Simulation summary

Calculations on AlCuCl$_4$ in I$\bar{4}$ with PET-OMat-S (machine-learned potential) yield a highest phonon frequency at q = 0 for the cell used in the calculation of 485.9 cm⁻¹.

With PET-MAD-S 1.6 (machine-learned potential), we obtain for AgCu$_3$Cs$_4$Po$_4$ in I$\bar{4}$2m a highest phonon frequency at q = 0 for the cell used in the calculation of 112.0 cm⁻¹.